Computed values

When CeCu2Si2 in #139 is calculated with optB88-vdW, the spin moment of cerium is 0.53 μB. Experiment gives CeCu2Si2 (I4/mmm) an ordered moment of 0.1 μB (ThCr2Si2 type, for Ce, A-type, slight Si excess, spin-density wave, approximate).
We ran PBE0 on CeRu2Si2 in I4/mmm and found that its spin moment of cerium is 0.97 μB.